Computed values

K$_2$BaW$_2$O$_8$ (R-3m) by r²SCAN => m$_e$* 0.50 m_e
Sr$_2$CdBiSb (Cmc2$_1$) by TASK => m$_e$* 0.14 m_e
Sr6AsP3 (Cm) by PBEsol+D3 => m$_e$* 0.43 m_e
Ca$_2$SnSe$_3$ (P-3m1) by DFT-LDA => m$_e$* 0.21 m_e
KBC (P6$_3$/mmc) by r²SCAN => m$_e$* 0.30 m_e
MgGaBi (F-43m) by HSEsol => m$_e$* 0.13 m_e
In$_2$Al$_2$PSbAs$_2$ (Pm) by MS1 => m$_e$* 0.10 m_e
GaBNP (P3m1), -3.6% (0001) biaxial strain, out-of-plane dimension fixed by LAK => m$_e$* 0.25 m_e
KTlI$_2$ (R3m) by r²SCAN => m$_e$* 0.37 m_e
InGeTe$_3$ (P-31m) by mTASK => m$_e$* 0.18 m_e
Al4TeSe2S (Pm) by r²SCAN+D3(BJ) => m$_e$* 0.45 m_e
YNaOS (R-3m) by r²SCAN => m$_e$* 0.43 m_e